Simulation summary

With LDA, we obtain for Hg2 S1 Se1 (P-4m2) an enthalpy of mixing ΔH_mix from the F-43m end members HgSe and HgS of 4.903 meV atom⁻¹. Calculations on the W-Ru compound WRu3 (Pmm2) with HSE06 (remark: doubtful: it includes the strain energy of another functional's geometry) yield a relative total energy (P63/mmc phase taken as zero) of 60.33 meV atom⁻¹. Calculations on Ca1 N1 Nb1 O2 (P4mm) with Hartree-Fock yield an atomic volume of 14.2 A^3/atom. With optB88-vdW, we obtain for Hg1 Pb2 Se1 Te2 (Imm2) (remark: doubtful: it includes the strain energy of another functional's geometry) an E_f of -0.29 eV per atom.